{"compound": "(01-15)-oriented Y4As3 surface", "space_group": "R-3m, #166", "method": "r2SCAN+rVV10", "E_surf [J/m²]": 1.00}
{"compound": "Tb2Ir2Hg", "space_group": "C2/c", "system": "(101) surface", "method": "GGA-PBEsol", "E_surf [J/m²]": 1.25}
{"compound": "(150)-oriented ScSeF surface", "space_group": "Cmcm, #63", "method": "r²SCAN", "E_surf [J/m²]": 0.48}
{"compound": "AgCuAl2Te4", "space_group": "I-4, #82", "method": "HSE06+D3", "magnetic moment per atom [μ_B/atom]": 0.00}
{"compound": "(20-23)-oriented Ru2B3 surface", "space_group": "P63/mmc, #194", "method": "r²SCAN", "E_surf [J/m²]": 3.01}
{"compound": "(102)-oriented stannite-type copper zinc germanium sulfide surface", "method": "r2SCAN+rVV10", "ionization potential (semilocal DFT) [eV]": 5.39, "semi-local DFT electron affinity (EA) [eV]": 4.43}
{"compound": "(110)-oriented Pd5Si surface", "space_group": "C2/m, #12", "method": "r²SCAN", "WF [eV]": 4.98}
{"compound": "Mg26HgSe27", "space_group": "Fm-3m, #225", "method": "HSE", "calculated fundamental gap including spin–orbit effects [eV]": 2.13, "ρ_calc [g cm⁻³]": 4.43, "formation energy ΔEcp relative to the most competing phases [meV/atom]": 31}
{"compound": "Ba2RuO3", "space_group": "Immm, #71", "method": "r²SCAN", "ρ_calc [g cm⁻³]": 6.68, "formation energy ΔEcp relative to the most competing phases [meV/atom]": 87, "energy of cohesion [eV per atom]": 5.32}
{"compound": "(210)-oriented NiPtSi2 surface", "space_group": "P21/m, #11", "system": "no spin", "method": "r²SCAN", "E_surf [J/m²]": 1.63}
{"compound": "(001)-oriented Ni7Ga3 surface", "space_group": "C2/m, #12", "method": "r²SCAN", "E_surf [J/m²]": 2.11}
{"compound": "CuMg2AlSe4", "space_group": "I-42m", "method": "HSE", "calculated smallest direct band-gap energy Eg,dir [eV]": 2.76}
{"compound": "(001)-oriented ScSbS3 surface", "space_group": "P21/m, #11", "method": "r2SCAN+rVV10", "ionization potential (semilocal DFT) [eV]": 5.71, "semi-local DFT electron affinity (EA) [eV]": 4.82}
{"compound": "NbAs", "space_group": "I41md", "system": "(114) surface", "method": "r²SCAN", "E_surf [J/m²]": 2.10}
{"compound": "RbCu2(SO4)2(OH)·H2O", "space_group": "Cm, #8", "method": "r²SCAN", "V/N [A^3/atom]": 11.1}
{"compound": "ordered In0.875Ga0.125AsS4", "space_group": "I-4, #82", "method": "HSEsol", "calculated fundamental gap including spin–orbit effects [eV]": 2.94, "ρ_calc [g cm⁻³]": 3.44, "formation energy ΔEcp relative to the most competing phases [meV/atom]": 75}
{"compound": "(031)-oriented Ni2Pd surface", "space_group": "Immm, #71", "method": "r²SCAN", "E_surf [J/m²]": 1.73}
{"compound": "Sr5Mo2N7", "space_group": "P-1, #2", "method": "DD-RSH-CAM with spin-orbit coupling", "calculated band gap Eg [eV]": 2.68}
{"compound": "Cu15Mg8Ge8TaTe32", "space_group": "I-4, #82", "method": "r2SCAN+rVV10", "shear modulus G [GPa]": 19, "Young modulus [GPa]": 50}
{"compound": "(10-11)-oriented Nb5Ga4 surface", "space_group": "P63/mcm, #193", "method": "r²SCAN", "E_surf [J/m²]": 2.15}
{"compound": "Ra7Ca2Mn3V2O20", "space_group": "R-3m, #166", "method": "r2SCAN+U", "shear modulus G [GPa]": 47, "Young modulus [GPa]": 121}
{"compound": "orthorhombic vanadium(III) phosphate", "space_group": "Cmcm, #63", "method": "r2SCAN+U+rVV10", "magnetic moment per atom [μ_B/atom]": 0.00}
{"compound": "PrCuS2", "space_group": "P21/c", "method": "r2SCAN+rVV10", "electron effective mass in the lightest direction [m₀]": 0.37, "effective electron mass mn* in the direction of largest mass [m₀]": 1.21, "CB to CB+1 separation ΔE at the CBM k-point [eV]": 1.37, "minimum CB to CB+1 separation ΔE_min around the CBM [eV]": 0.85, "splitting between the spin-up and spin-down conduction band minima [eV]": 0.00, "lowest hole effective mass in any crystal direction [m₀]": 0.35}
{"compound": "Zn2SiSe4", "space_group": "I-4", "system": "(100) surface", "method": "r2SCAN+rVV10", "E_vac − E_VBM [eV]": 5.58}
{"compound": "SrPd6Ga4", "space_group": "P-6m2, #187", "method": "r2SCAN+rVV10", "shear modulus G [GPa]": 49, "Young modulus [GPa]": 131}
{"compound": "ordered Cd0.6Zn0.4Te0.2Se0.8", "space_group": "Imm2, #44", "method": "DD-RSH-CAM with spin-orbit coupling", "calculated band gap Eg [eV]": 1.63}
{"compound": "Ge3Te4", "space_group": "R-3m, #166", "system": "V_Te^0 center, Te-rich", "method": "r2SCAN+D4", "formation enthalpy [eV]": 0.70}
{"compound": "Ca23Hf4GeO32", "space_group": "Cm, #8", "method": "r2SCAN0", "magnetic moment per atom [μ_B/atom]": 0.00}
{"compound": "Cu2MgSiSe2S2", "space_group": "Pmn21, #31", "method": "r2SCAN+rVV10", "magnetic moment per atom [μ_B/atom]": 0.00}
{"compound": "(111)-oriented Pt5TlP surface", "space_group": "P4/mmm, #123", "method": "RPBE", "DFT-RPBE adsorption energy E_ads of O [eV]": 0.16, "DFT-RPBE adsorption energy E_ads of C [eV]": 1.89, "carbon adsorption energy minus oxygen adsorption energy calculated with the RPBE functional [eV]": 1.727}
{"compound": "(11-23)-oriented PrMg2Ni9 surface", "space_group": "R-3m, #166", "method": "r²SCAN", "E_surf [J/m²]": 1.90}
{"compound": "(021)-oriented ZrTi2N surface", "space_group": "Cmmm, #65", "method": "r²SCAN", "WF [eV]": 3.39}